Calculated properties

With r²SCAN+rVV10, we obtain for InMe3 adsorbed on bare anatase TiO2(101) (0.86 intact molecules per nm²) a shortest adsorbate–surface In–O distance of 2.35 Å and a largest adsorption-induced change in In-C bond length of 0.022 Å.
With r²SCAN+rVV10, we obtain for In(acac)3 adsorbed on hydroxylated wurtzite ZnO(0001), with 5.6 bridging OH per nm² (0.69 intact molecules per nm²) (remark: partly dissociated, with a bond stretched by over 18%; the slab has an unscreened polarization field; a bond of the surface opens) a shortest adsorbate–surface In–O distance of 2.08 Å, a shortest adsorbate–surface O–Zn distance of 2.05 Å, an O-H(surf)···O hydrogen bond length (shortest, H···O) of 1.90 Å, a largest adsorption-induced change in In-O bond length of 1.674 Å, a largest adsorption-induced change in C-O bond length of 0.030 Å and a maximum adsorption-induced C–C bond length change of -0.017 Å.
Calculations on InMe3 adsorbed on amorphous Al2O3 with 7.2 OH per nm² (0.90 intact molecules per nm²) with r²SCAN+rVV10 (remark: one small patch, and a learned potential made the glass; the surface is metastable, as it has a lower form; at best metastable, as a reacted form is lower in r2SCAN+rVV10; a bond of the surface opens) yield a shortest adsorbate–surface In–O distance of 2.29 Å and a largest adsorption-induced change in In-C bond length of 0.028 Å.